We ran r2SCAN+rVV10 on the (100) facet of tetragonal YHfSb (P4/nmm) (slab thickness = 8.5 Å) and found that its DOS near EF (about ±0.2 eV) is 1.022 states/eV per atom.
We ran DFT-PBEsol on orthorhombic Ca2In3 (Fdd2) and found that its DOS near EF (about ±0.2 eV) is 0.470 states/eV per atom, its G_VRH is 23.70 GPa, its Young's modulus (Voigt–Reuss–Hill average) is 59.46 GPa, its νH is 0.254, its longitudinal wave speed cL in a polycrystal is 3.736 km s⁻¹ and its polycrystalline transverse sound velocity is 2.145 km s⁻¹.
We ran DFT-PBEsol on the (11-20) facet of rhombohedral MgSc2Se (R-3m) (slab thickness = 5.4 Å) and found that its DOS near EF (about ±0.2 eV) is 1.082 states/eV per atom.
We ran SG4 on the (001) surface of LaPtGe2 (Cmcm) (6.6 Å film) and found that its DOS near EF (about ±0.2 eV) is 0.817 states/eV per atom.
When orthorhombic MnFe7 (Cmmm) is calculated with DFT-r2SCAN, the DOS near EF (about ±0.2 eV) is 0.769 states/eV per atom, the spin polarization near EF is -64.72 % and the largest single-site spin moment (m_max) is 3.574 Bohr magnetons.
We ran DFT-r2SCAN on hexagonal URhIn (P-62m) and found that its DOS near EF (about ±0.2 eV) is 1.138 states/eV per atom, its spin polarization near EF is 39.87 % and its largest single-site spin moment (m_max) is 2.265 Bohr magnetons.
When the (101) facet of tetragonal Ca5Au4In (P4/mmm) (slab thickness = 10.5 Å) is calculated with DFT (LDA), the DOS near EF (about ±0.2 eV) is 0.682 states/eV per atom.
We ran DFT-PBEsol on rhombohedral Co2CuSn4 (R-3m) and found that its DOS near EF (about ±0.2 eV) is 0.542 states/eV per atom, its G_VRH is 49.52 GPa, its Young's modulus (Voigt–Reuss–Hill average) is 129.3 GPa, its stiffness matrix element C11 is 164.4 GPa, its stiffness matrix element C12 is 87.96 GPa and its stiffness matrix element C13 is 78.32 GPa.
When the (110) facet of tetragonal Pt2Au (I4/mmm) (slab thickness = 7.9 Å) is calculated with BEEF-vdW, the DOS near EF (about ±0.2 eV) is 1.263 states/eV per atom.
When the (110) facet of tetragonal VNiGa (I4mm) (slab thickness = 11.3 Å) is calculated with r2SCAN+rVV10, the DOS near EF (about ±0.2 eV) is 0.841 states/eV per atom.
When the (110) facet of tetragonal MoRh4 (I4/m) (slab thickness = 12.8 Å) is calculated with HSE12, the DOS near EF (about ±0.2 eV) is 0.674 states/eV per atom.
We ran r2SCAN+D3(BJ) on an isolated sheet of monoclinic Ag2BrCl3 (Pm) (number of layers: 2) and found that its DOS near EF (about ±0.2 eV) is 0.749 states/eV per atom.